DFT results

Within a learned potential, harmonic, on a structure that the potential relaxed and DFT didn't, Be<sub>12</sub>Sb<sub>4</sub>O<sub>21</sub> (P1, no. 1) is found to have a minimum optical mode frequency at Γ from a machine-learning force field (MLFF, imaginary modes negative) of 33 cm^-1, a highest zone-centre mode wavenumber from an ML force field neglecting LO/TO splitting of 1017 cm^-1, a lowest cell-doubling zone-boundary phonon frequency (MLIP, imaginary modes shown as negative) of 27 cm^-1, a largest imaginary phonon frequency from a machine-learning potential (given as negative, 0 if none) of 0 cm^-1, a MLIP maximum phonon frequency of 1107 cm^-1 and an average vibrational frequency calculated with a machine-learned force field of 549 cm^-1. Sr4CaSi2 (Pmc21) was studied in PET-OMat, harmonic, on a structure that the potential relaxed and DFT didn't, where its minimum optical mode frequency at Γ from a machine-learning force field (MLFF, imaginary modes negative) equals 13 cm^-1, its highest zone-centre mode wavenumber from an ML force field neglecting LO/TO splitting equals 250 cm^-1, its lowest cell-doubling zone-boundary phonon frequency (MLIP, imaginary modes shown as negative) equals -31 cm^-1, its largest imaginary phonon frequency from a machine-learning potential (given as negative, 0 if none) equals -31 cm^-1 and its MLIP maximum phonon frequency equals 250 cm^-1. NbN<sub>2</sub> (C2/m, no. 12) was studied in PET-MAD, harmonic, on a structure that the potential relaxed and DFT didn't, where its minimum optical mode frequency at Γ from a machine-learning force field (MLFF, imaginary modes negative) equals 144 cm^-1, its highest zone-centre mode wavenumber from an ML force field neglecting LO/TO splitting equals 1036 cm^-1, its lowest cell-doubling zone-boundary phonon frequency (MLIP, imaginary modes shown as negative) equals 112 cm^-1, its largest imaginary phonon frequency from a machine-learning potential (given as negative, 0 if none) equals 0 cm^-1, its MLIP maximum phonon frequency equals 1036 cm^-1 and its average vibrational frequency calculated with a machine-learned force field equals 426 cm^-1. Within PET-MAD, harmonic, on a structure that the potential relaxed and DFT didn't, SrCu4O3 (Cm) is found to have a minimum optical mode frequency at Γ from a machine-learning force field (MLFF, imaginary modes negative) of 47 cm^-1, a highest zone-centre mode wavenumber from an ML force field neglecting LO/TO splitting of 613 cm^-1, a lowest cell-doubling zone-boundary phonon frequency (MLIP, imaginary modes shown as negative) of 20 cm^-1, a largest imaginary phonon frequency from a machine-learning potential (given as negative, 0 if none) of 0 cm^-1, a MLIP maximum phonon frequency of 625 cm^-1 and an average vibrational frequency calculated with a machine-learned force field of 251 cm^-1. ZrNiMgO<sub>4</sub> (P2, no. 3) was studied in PET-OMat, harmonic, on a structure that the potential relaxed and DFT didn't, where its minimum optical mode frequency at Γ from a machine-learning force field (MLFF, imaginary modes negative) equals 50 cm^-1, its highest zone-centre mode wavenumber from an ML force field neglecting LO/TO splitting equals 748 cm^-1, its lowest cell-doubling zone-boundary phonon frequency (MLIP, imaginary modes shown as negative) equals 26 cm^-1, its largest imaginary phonon frequency from a machine-learning potential (given as negative, 0 if none) equals 0 cm^-1, its MLIP maximum phonon frequency equals 748 cm^-1 and its average vibrational frequency calculated with a machine-learned force field equals 341 cm^-1. Within PET-MAD, harmonic, on a structure that the potential relaxed and DFT didn't, Ta<sub>7</sub>Si (C2/m, no. 12) is found to have a minimum optical mode frequency at Γ from a machine-learning force field (MLFF, imaginary modes negative) of 16 cm^-1, a highest zone-centre mode wavenumber from an ML force field neglecting LO/TO splitting of 393 cm^-1, a lowest cell-doubling zone-boundary phonon frequency (MLIP, imaginary modes shown as negative) of 7 cm^-1, a largest imaginary phonon frequency from a machine-learning potential (given as negative, 0 if none) of 0 cm^-1, a MLIP maximum phonon frequency of 393 cm^-1 and an average vibrational frequency calculated with a machine-learned force field of 148 cm^-1. Within PET-MAD, harmonic, on a structure that the potential relaxed and DFT didn't, Zr5Al3C2 (Cmcm) is found to have a minimum optical mode frequency at Γ from a machine-learning force field (MLFF, imaginary modes negative) of 46 cm^-1, a highest zone-centre mode wavenumber from an ML force field neglecting LO/TO splitting of 563 cm^-1, a lowest cell-doubling zone-boundary phonon frequency (MLIP, imaginary modes shown as negative) of -22 cm^-1, a largest imaginary phonon frequency from a machine-learning potential (given as negative, 0 if none) of -22 cm^-1 and a MLIP maximum phonon frequency of 617 cm^-1. Within PET-MAD, harmonic, on a structure that the potential relaxed and DFT didn't, ZrSi<sub>3</sub> (Pmma, no. 51) is found to have a minimum optical mode frequency at Γ from a machine-learning force field (MLFF, imaginary modes negative) of 13 cm^-1, a highest zone-centre mode wavenumber from an ML force field neglecting LO/TO splitting of 544 cm^-1, a lowest cell-doubling zone-boundary phonon frequency (MLIP, imaginary modes shown as negative) of 6 cm^-1, a largest imaginary phonon frequency from a machine-learning potential (given as negative, 0 if none) of 0 cm^-1, a MLIP maximum phonon frequency of 544 cm^-1 and an average vibrational frequency calculated with a machine-learned force field of 271 cm^-1.